Calculated properties

Ti6In2N (P-3m1), (10-10) surface, 15.3-Å-thick slab
functional: hybrid DFT (HSE06)
density of states within about 0.2 eV of the Fermi energy: 0.774 states/eV per atom

Sr2CaAg6, (10-10)-cut slab, approximately 7 Å in thickness, {11-20}-oriented in the parent hexagonal frame, cadmium in place of the outermost silver
functional: DFT (LDA)
remark: doubtful
density of states within about 0.2 eV of the Fermi energy: 0.666 states/eV per atom

BaNbRhAs2 (I-4m2), (100) surface, 12.2 Å film
functional: r²SCAN+SOC
density of states within about 0.2 eV of the Fermi energy: 0.540 states/eV per atom

FeCo2Pt, (100) film, about 7 Å thick, with Mn for the outermost Fe
functional: DFT (r2SCAN)
density of states within about 0.2 eV of the Fermi energy: 0.692 states/eV per atom
spin polarisation of the electronic states near the Fermi level: -66.73 %
maximum atom-resolved spin moment: 4.068 μB

Sn2MnTe4 (C2/m), (1 0 0) surface, 6.8-Å-thick slab
functional: DFT-PBEsol
density of states within about 0.2 eV of the Fermi energy: 0.407 states/eV per atom
spin polarisation of the electronic states near the Fermi level: 36.49 %
maximum atom-resolved spin moment: 3.663 μB

Ba8Sr6Ir (R-3), (11-20) surface, 11.4-Å-thick slab
functional: DFT (r2SCAN)
density of states within about 0.2 eV of the Fermi energy: 1.207 states/eV per atom

FeRh2Pt (I-4m2), (100) surface, 7.6 Å film
functional: DFT-PBEsol
density of states within about 0.2 eV of the Fermi energy: 1.267 states/eV per atom
spin polarisation of the electronic states near the Fermi level: -3.43 %
maximum atom-resolved spin moment: 3.071 μB

Mg4AgGa5 (P4/mmm), (1 0 1) surface, 8.9-Å-thick slab
functional: r²SCAN-L
density of states within about 0.2 eV of the Fermi energy: 0.449 states/eV per atom